Computed values

Crystal & Symmetry & Theory & Remark & Result \\
\hline
PtCdH6 & R-3 & r2SCAN meta-GGA & doubtful & hole effective mass mh* harmonically averaged over directions 0.440 m0 \\
AuAgBaTe2 & Cmme & r²SCAN+SOC & - & hole effective mass mh* harmonically averaged over directions 0.327 m0 \\
KRbAl2Te4 & P2/m & DFT-LDA & - & hole effective mass mh* harmonically averaged over directions 0.837 m0 \\
AgYSr2Se4 & P2/m & vdW-DF-cx & - & hole effective mass mh* harmonically averaged over directions 0.486 m0 \\
Mg4CdSSe4 & I-4m2 & r2SCAN meta-GGA & doubtful & hole effective mass mh* harmonically averaged over directions 0.673 m0 \\
Al2Ga2S2TeSe3 & P1 & r2SCAN meta-GGA & - & hole effective mass mh* harmonically averaged over directions 0.565 m0; maximum zone-centre vibrational frequency of the computational cell 475.1 1/cm; excess enthalpy over a mechanical mixture of Cc GaAlSSe2 and Cc GaAlSTe2 4.664 meV atom⁻¹ \\
Sr2LaNbO6 & C2/m & GAM & - & hole effective mass mh* harmonically averaged over directions 3.659 m0 \\
AlNaSe2 & P-3m1 & BEEF-vdW & - & hole effective mass mh* harmonically averaged over directions 0.560 m0; arithmetic mean of the Voigt and Reuss shear moduli 29.79 GPa; polycrystalline Young's modulus (Hill) 74.40 GPa; C11 104.1 GPa; C12 34.55 GPa \\
Cd5Mg2Te7 & R3m & vdW-DF-cx & - & hole effective mass mh* harmonically averaged over directions 0.245 m0 \\
CaCsCO3F & P-6m2 & r2SCAN meta-GGA & doubtful & hole effective mass mh* harmonically averaged over directions 1.727 m0 \\
In2S2BrI & Pmm2 & rVV10 & doubtful & hole effective mass mh* harmonically averaged over directions 0.593 m0 \\
Sr3CaO8 & P2 & r2SCAN meta-GGA & doubtful & hole effective mass mh* harmonically averaged over directions 1.791 m0 \\
MgSiF6 & Fm-3m & N12 & doubtful & hole effective mass mh* harmonically averaged over directions 2.924 m0 \\
CrGe2 & P6222 & GGA-PBEsol & doubtful: the gap is so narrow that the bands may be inverted & hole effective mass mh* harmonically averaged over directions 1.129 m0 \\
RbYIn2I6 & R3 & r2SCAN meta-GGA & - & hole effective mass mh* harmonically averaged over directions 0.804 m0 \\
CuSiAsS & R3m & r2SCAN meta-GGA & - & hole effective mass mh* harmonically averaged over directions 0.381 m0 \\
CdPbC4N4S4 & C2 & optB88-vdW & doubtful & hole effective mass mh* harmonically averaged over directions 5.012 m0 \\
KBrF2 & P6_3/mmc & GGA-PBEsol & - & hole effective mass mh* harmonically averaged over directions 2.150 m0; C11 24.35 GPa; C12 12.42 GPa; C13 15.84 GPa; C33 33.58 GPa \\
Sc2CF2 & P-3m1 & GGA-PBEsol & doubtful & hole effective mass mh* harmonically averaged over directions 1.055 m0 \\
ordered MgS0.2Se0.8 & I4/mmm & r2SCAN meta-GGA & - & hole effective mass mh* harmonically averaged over directions 0.434 m0 \\
ordered HgTe0.25Se0.75 & Pm & r²SCAN+D3(BJ) & doubtful & hole effective mass mh* harmonically averaged over directions 0.147 m0 \\
AuZrBeLi & F-43m & SCAN+rVV10 & - & hole effective mass mh* harmonically averaged over directions 1.117 m0 \\
GaLaSe2 & Pmn2_1 & optB88-vdW & - & hole effective mass mh* harmonically averaged over directions 0.332 m0 \\
TaAl3O7 & C222_1 & r2SCAN meta-GGA & doubtful & hole effective mass mh* harmonically averaged over directions 1.999 m0 \\